First-principles data

Si3N4, recoiling N atom, β-Si3N4 structure, on a threefold axis, bonded to 3 Si, 182-atom cell at 0 K, kicked about 3° off [-1010], 50° from pointing at a bonded neighbour, on a line that passes 1.3 Å from the Si atom 1.1 Å ahead by r2SCAN molecular dynamics (remark: not checked against measurements; the damage lies in a narrow window, as a stronger kick left none) -> threshold displacement energy (for any lasting damage) 13.7 eV, threshold displacement energy (for a Frenkel pair, not necessarily of the struck atom) 21.6 eV
hexagonal SiC (silicon carbide) (P6_3mc), Si knock-on, 4H structure, one of the nonequivalent lattice sites, 4-fold coordinated by C, 192-atom simulation cell, T = 0 K, initial velocity along [0 1 -1 0.21] at 68° to a nearest-neighbor direction, aimed 1.7 Å wide of the Si atom 2.6 Å ahead by r2SCAN molecular dynamics (remark: not checked against measurements) -> threshold displacement energy (for any lasting damage) 23.7 eV, threshold displacement energy (for a Frenkel pair, not necessarily of the struck atom) 23.7 eV
cubic Si (silicon) (Fd-3m), Si knock-on, T = 0 K, 144 atoms, CN = 4 (Si), initial velocity along [-1 0.19 0], 47° off the PKA→bonded neighbor vector, impact parameter b = 1.5 Å to Si 4.3 Å ahead by r2SCAN molecular dynamics (remark: not checked against measurements; may be too low, as the damage wasn't relaxed) -> threshold displacement energy (for any lasting damage) 21.6 eV, threshold displacement energy (for a Frenkel pair, not necessarily of the struck atom) 21.6 eV
cubic C (carbon) (Fd-3m), C knock-on, PKA bonded to 4 C, 184-atom supercell, T = 0 K, recoil about 3° off [-1-1-1] and 69° from the direction to a bonded neighbor, impact parameter 0.2 Å with the C atom 4.6 Å ahead by r2SCAN molecular dynamics (remark: not checked against measurements) -> threshold displacement energy (for any lasting damage) 31.1 eV, threshold displacement energy (for a Frenkel pair, not necessarily of the struck atom) 31.1 eV
Al2O3 (alumina), O knock-on, corundum, CN = 4 (Al), 190 atoms, 0 K, PKA direction [-0.23 1 -0.77 0.51], 55° off a PKA-to-ligand vector, impact parameter b = 0.7 Å to O 2.6 Å ahead by r2SCAN molecular dynamics (remark: this method missed its lab check in oxides) -> threshold displacement energy (for any lasting damage) 37.4 eV, threshold displacement energy (for a Frenkel pair, not necessarily of the struck atom) 37.4 eV